We ran r²SCAN+rVV10 on a (0001)-oriented Tl$_{3}$Zr$_{4}$Te$_{5}$ surface [P-6m2] and found that its surface formation energy is 0.44 J m-2.